DFT results

| compound | space group | case | method | remark | result | measured |
|---|---|---|---|---|---|---|
| Zr3MoSi2 | Pmc21 | Cr substituting for Mo, 1 in 4 | r2SCAN | - | electronic density of states near the Fermi level (within about 0.4 eV) 0.636 states/eV per atom; spin polarization near E_F 1.07 %; cell spin magnetic moment 0.303 Bohr magnetons; maximum spin magnetic moment on a single atom 2.971 Bohr magnetons | - |
| NbMo4PtAl2 | Pm, #6 | - | PBEsol | - | cell volume per atom 15 Å³/atom | - |
| CeRuAsO | P4/nmm, #129 | (100) surface, 6.1 Å film | PBEsol | - | mean nearest-neighbor separation 2.308 angstrom; height difference between the highest and lowest nuclei in the film 4.224 angstrom; smallest interatomic separation 2.208 angstrom | - |
| Fe2Al | I4/mmm, #139 | - | PBEsol | doubtful: it relaxed to a cell whose proportions differ from the given one's by over 8% | elastic constant C12 84.70 GPa; elastic constant C13 144.9 GPa; elastic constant C33 253.0 GPa; elastic constant C44 125.9 GPa; maximum spin magnetic moment on a single atom 1.843 Bohr magnetons; VRH Poisson's ratio 0.266 | - |
| Sr2Zn3SnGe4 | P-4m2, #115 | neutral Zn_Ge (site 1 of 3), 30-atom cell | r2SCAN | - | electronic density of states near the Fermi level (within about 0.4 eV) 0.255 states/eV per atom | - |
| Mg3Cd3S2Te4 | P1, #1 | Cl_S (next to 2 Cd and 2 Mg), 1 in 6 | MACE-MPA-0 (machine-learned potential) | - | substitutional energy -0.2 eV | - |
| Sr2InAs2 | Cc, #9 | neutral H_i, 30-atom cell, from the pure elements | PET-MAD-S 1.6 (machine-learned potential) | - | defect formation enthalpy ΔH_f -0.7 eV | - |
| UTcC2 | Pnma, #62 | (001) surface, 5.5 Å film | r2SCAN | - | electronic density of states near the Fermi level (within about 0.2 eV) 1.133 states/eV per atom | - |
| Y5Ir2In4 | Pbam, #55 | neutral v_In (13-fold site), 44-atom cell, from the pure elements | HSE06 | doubtful: it includes the strain energy of another functional's geometry | defect formation enthalpy ΔH_f 2.4 eV | - |
| chalcopyrite MgGeAs2 | - | - | DD-r2SCANH | - | calculated largest spacing between adjacent energy levels near the Fermi level 1.540 eV; calculated energy gap between occupied and unoccupied states 1.540 eV | - |
| cubic BaSnO3 | Pm-3m | Pt substituting for Sn, 1 in 7 | DSH | - | calculated largest spacing between adjacent energy levels near the Fermi level 3.937 eV; calculated energy gap between occupied and unoccupied states 3.937 eV | undoped BaSnO3 (perovskite, Pm-3m): band gap 3.1 eV |
| Hf2TiSiO8 | Cmm2 | neutral O vacancy (site 3 of 4), 24-atom cell | HSE06 | doubtful | calculated largest spacing between adjacent energy levels near the Fermi level 2.124 eV | - |